formula & symmetry & functional & modulus of elasticity in shear [GPa] & elastic modulus [GPa] \\
\hline
PtTe & P$\bar{3}$m1 & r2SCAN+D4 & 8 & 24 \\
MgRhIr$_{2}$AlGe & Pnma & DFT (r2SCAN) & 86 & 227 \\
zirconium molybdate & P4/nnc & DFT (r2SCAN) & 38 & 92 \\
HfH2TeO6 & P1 & r2SCAN+D4 & 36 & 93 \\
Ce$_{7}$Y$_{2}$Pt$_{2}$Pa$_{2}$O$_{24}$ & Immm & r2SCAN+U & 74 & 195 \\
Pt2GaGeSe8 & C2/m & r2SCAN+D4 & 26 & 66 \\
monoclinic calcium pyroniobate & - & DFT (r2SCAN) & 68 & 172 \\
In$_{5}$Te & P$\bar{3}$m1 & r2SCAN+rVV10 & 15 & 41 \\
Ti$_{3}$MoGa$_{4}$ & I4/mmm & DFT-PBEsol & 66 & 172 \\
Na$_{23}$Sb$_{7}$S$_{31}$ & C2 & DFT (r2SCAN) & 8 & 21 \\
Y$_{3}$Th$_{2}$Sn$_{3}$ & P6$_{3}$/mcm & DFT (r2SCAN) & 40 & 101 \\
Sc$_{2}$Ti$_{3}$CN$_{4}$ & Cmcm & DFT (r2SCAN) & 195 & 464 \\
Cs$_{6}$Ag$_{3}$Ta$_{2}$SbTe$_{12}$ & Cc & r2SCAN+rVV10 & 3 & 9 \\
Ge$_{2}$ON$_{2}$ & Imm2 & r2SCAN+rVV10 & 57 & 139 \\
CuZnPS4 & I-4 & DFT (r2SCAN) & 28 & 71 \\
MnSn$_{3}$O$_{8}$ & Pmmm & r2SCAN+rVV10 & 103 & 266 \\